compound, symmetry, system, method, remark, activation energy of diffusion at a fixed vacancy concentration [eV]
ScAl, Pm-3m, "Ru migration by the vacancy mechanism, starting from Ru on Sc's site and a vacancy of Sc, whose lowest pair has Ru moved to Al's site", r2SCAN, "this method missed its lab check; the whole cell distorts, so it may depend on the cell's size; may not be converged with the cell's size; an upper bound", 1.33